Computed values

* bare (010) surface of NiSi (space group Pnma, b < a and b < c), surface Ni atom (bonded to 5 Si, and to Cl of the adsorbate; level with the adsorbate-free surface's top heavy atom) beside reacted SnCl4 (split into Cl2Sn (on Ni and Si) and 2 × Cl (on Si)), coverage 0.89 × 10¹⁴ cm⁻²: r²SCAN+rVV10 (remark: the thin slab distorts; the surface is metastable, as it has a lower form; other products may be lower) min. Ni-Si bond distance 2.31 Å, maximum bond distance r_max(Ni–Si) 2.57 Å, bond length between surface Ni and adsorbate Cl 2.54 Å